{"compound": "columbite-type zinc metavanadate", "system": "Va_O center, site 8d at 0.08 0.12 0.6, in the growth that favours it most", "method": "r2SCAN with HSE06 band edges", "remark": "further charges may be stable", "formation energy with the Fermi level at midgap [eV]": 0.10}
{"compound": "orthorhombic yttrium tungstate", "space_group": "No. 60", "system": "Mg_Y center, in the growth that favours it most", "method": "r2SCAN with HSE06 band edges", "remark": "further charges may be stable", "formation energy with the Fermi level at midgap [eV]": 1.22}
{"compound": "MgZnSe2", "space_group": "R3m", "system": "Mg on Zn's site, in the growth that favours it most", "method": "r2SCAN+rVV10 with HSE06 band edges", "formation energy with the Fermi level at midgap [eV]": -0.01}
{"compound": "BiMg2O2(PO4)", "space_group": "Pnma", "system": "interstitial O, in the growth that favours it most", "method": "r2SCAN with HSE06 band edges", "remark": "further charges may be stable", "formation energy with the Fermi level at midgap [eV]": 2.85}
{"compound": "ZnBeTe2", "space_group": "No. 31", "system": "Va_Be center, in the growth that favours it most", "method": "r2SCAN+rVV10 with HSE06 band edges", "remark": "further charges may be stable", "formation energy with the Fermi level at midgap [eV]": -0.29}
{"compound": "CuGa2AsS2", "space_group": "No. 119", "system": "H_i center, in the growth that favours it most", "method": "r2SCAN with HSE06 band edges", "formation energy with the Fermi level at midgap [eV]": 1.63}
{"compound": "Hf3SiO8", "space_group": "I-42m", "system": "interstitial Si, in the growth that favours it most", "method": "r2SCAN with HSE06 band edges", "formation energy with the Fermi level at midgap [eV]": 1.92}
{"compound": "AgGaTeSe", "space_group": "No. 9", "system": "Va_Ag center, in the growth that favours it most", "method": "r2SCAN+rVV10 with HSE06 band edges", "formation energy with the Fermi level at midgap [eV]": 0.04}
{"compound": "MgSb2O4", "space_group": "No. 135", "system": "F_O center, site 8h at 0.13 0.4 0, in the growth that favours it most", "method": "r2SCAN with HSE06 band edges", "formation energy with the Fermi level at midgap [eV]": 0.15}
{"compound": "BiInS3", "space_group": "No. 62", "system": "vanadium-for-indium substitution, in the growth that favours it most", "method": "r2SCAN+rVV10 with HSE06 band edges", "formation energy with the Fermi level at midgap [eV]": 0.52}
{"compound": "SrBe3O4", "space_group": "No. 190", "system": "F_O center, site 2d at 2/3 1/3 0.25, in the growth that favours it most", "method": "r2SCAN with HSE06 band edges", "formation energy with the Fermi level at midgap [eV]": -0.53}
{"compound": "baddeleyite titanium dioxide", "system": "Er_Ti center, in the growth that favours it most", "method": "r2SCAN with HSE06 band edges", "formation energy with the Fermi level at midgap [eV]": 1.54}